First-principles data

r2SCAN+SOC predicts that Pd substituting for Pb in PbO2 (Pnma) (1 in 8) (remark: doubtful: the average over energy may be far from the value at the Fermi level itself, and can even change the other way) has a density of states N(E) averaged over approximately E<sub>F</sub> ± 0.4 eV of 0.256 states/eV per atom.

DFT-r2SCAN gives Y<sub>4</sub>Cu<sub>3</sub>AgSe<sub>8</sub> (P3m1, trigonal) (remark: doubtful) a m<sub>e</sub>* of 0.80 mₑ.

WC predicts that the (101) surface plane of L10 AuCu (P4/mmm, tetragonal) (d<sub>slab</sub> = 6.6 Å) (remark: doubtful: it includes the strain energy of another functional's geometry) has a γ<sub>surf</sub> of 1.5 J m⁻².

PBEsol+DMFT gives Zn replacing Mn (next to 4 Co and 4 Mn) in XA-type Mn<sub>2</sub>CoGa (1 in every 16 substituted) a max. long-lived d moment (PM state) of 2.641 μ_B and a largest equal-time local magnetic moment of any d shell of 3.021 μ_B.

DFT-PBEsol predicts that Nb<sub>4</sub>O<sub>5</sub> (P4<sub>2</sub>/nmc, tetragonal) has a density of states N(E) averaged over approximately E<sub>F</sub> ± 0.4 eV of 0.311 states/eV per atom.

r2SCAN+D3(BJ)-ATM predicts that the (101) surface plane of La<sub>2</sub>PdO<sub>2</sub> (I4/mmm, tetragonal) (d<sub>slab</sub> = 11.3 Å) has an E<sub>vac</sub> − E<sub>CBM</sub> of 1.9 eV.

DFT-r2SCAN gives Au<sub>6</sub>Ag<sub>5</sub>Cu (Immm, orthorhombic) an average volume per atom of 17 Å3/atom.

DFT-r2SCAN predicts that a neutral Ni monovacancy (site 2 of 8) in gamma-Ni<sub>31</sub>Si<sub>12</sub> (periodic cell with 43 atoms) has a density of states N(E) averaged over approximately E<sub>F</sub> ± 0.4 eV of 0.647 states/eV per atom.

MACE-MPA-0 (machine-learned potential) predicts that a neutral Zn-on-Ge antisite defect (4-fold site) in Ba<sub>2</sub>ZnGa<sub>4</sub>Ge<sub>3</sub> (P-4m2, tetragonal) (30-atom cell, chemical potentials of the pure elements) has a formation energy of -0.1 eV.

DFT-r2SCAN predicts that Hf replacing vanadium in VPt<sub>4</sub> (C2/m, monoclinic) (1 in every 6 substituted) has a unit-cell parameter a of 8.783 Å, a length of lattice vector b of 3.886 Å, a unit-cell parameter c of 6.210 Å, an average distance from the dopant site to its 12 nearest neighbors of 2.801 Å and a ΔV/V (per-atom volumes) of 1.543 %.

GAM predicts that LiZn<sub>3</sub>Sc<sub>8</sub>Ni<sub>4</sub> (I4/mmm, tetragonal) has an average volume per atom of 18 Å3/atom.

DFT-PBEsol gives Au<sub>4</sub>Ag<sub>5</sub> (I4/mmm, tetragonal) an average volume per atom of 17 Å3/atom.

PET-OMat-S (machine-learned potential) predicts that the (10-11) surface of Sm2O2S (P-3m1) (8.9 Å film) has a γ<sub>surf</sub> of 1.4 J m⁻².

DFT-r2SCAN predicts that Mg replacing Ga in InGaZnO<sub>4</sub> (R3m, rhombohedral) (1 in every 4 substituted) has a total magnetic moment per cell of 1 μ_B and a max. atomic spin moment m<sub>s</sub> of 0.173 μ_B.

DFT-r2SCAN gives S substituting for O in ZnO (Pm-3n) (1 in 12) a unit-cell parameter a of 5.671 Å, an average distance from the dopant site to its 4 nearest neighbors of 2.254 Å and a ΔV/V (per-atom volumes) of 4.184 %.

DFT-HSE06 predicts that CaMg<sub>3</sub>Nb<sub>2</sub>N<sub>6</sub> (P1, triclinic) has a m<sub>e</sub>* of 0.61 mₑ.